compound; case; functional; remark; result
HCO adsorbed on the MeCp-precovered Ir(111) surface (1.9 MeCp/nm²); 1.61 nm² of surface per periodic cell; rev-vdW-DF2; -; "nearest surface Ir distance from adsorbate C 1.94 angstrom; nearest surface Ir distance from adsorbate O 2.21 angstrom; internal C-H bond length of the adsorbate 1.11 angstrom; internal C-O bond length of the adsorbate 1.27 angstrom"
the gas-phase dissociative electron attachment e⁻ + WOF → WF + O⁻; -; ωB97M-V//ωB97X-D3(BJ); not checked against measurements; 0 K thermochemical limit for the reaction 6.16 eV
H3O⁺-assisted hydrolysis of Si(CH3)(NH2)2–NHSiH3 (a cluster mimicking SiCN) at the Si–N bond in water; extra explicit waters: 3, etchant: 1 M, mechanism: associative; r2SCAN-D4/SMD//B3LYP-D4; "this method missed its lab check; in ωB97M-V/SMD it lies below a neighboring minimum, so is no barrier from that side"; free energy of the hydrogen-transfer transition state TS2 with respect to the isolated reactants at 25 °C -17.6 kJ/mol
baddeleyite (ZrO2); N_i, using elemental reference phases for the atomic chemical potentials; rev-vdW-DF2 with HSE06 band edges; "a lower state may be missing; not checked against measurements"; "E_form (E_F at midgap) 3.99 eV; favored charge state for the Fermi level at the gap center -1 e"
bare Cu(111); "reaction Et2S → C4H9S* + H* (by C-H scission; Et2S = diethyl sulfide), 0.88 nm² cell"; rev-vdW-DF2//r2SCAN+rVV10; not checked against measurements; reaction energy from the separated reactants to the adsorbed products, with the surface annealed -0.23 eV
CH adsorbed on Pt(111); -; r2SCAN+rVV10//rev-vdW-DF2; the same calculation in rev-vdW-DF2 missed its lab check; E_f (vs. CH4(g), H2(g)) 0.52 eV
gaseous P(CF3)⁺; doublet, rearranged, cation of: (trifluoromethyl)phosphorus; ωB97X-D3(BJ); -; "E_ZPE 0.387 eV; lowest harmonic vibrational frequency 135 cm-1; largest harmonic wavenumber 1496 cm-1"
EtCpH adsorbed on Si-terminated NiSi2(111); EtCpH: 1-ethylcyclopentadiene; detailed balance with unit sticking on rev-vdW-DF2; this method missed its lab check on binding energies; "log10 of the desorption rate constant in s⁻¹ at 200 °C 4.0; log10 of the desorption rate constant in s⁻¹ at 300 °C 6.6; log10 of the desorption rate constant in s⁻¹ at 400 °C 8.3"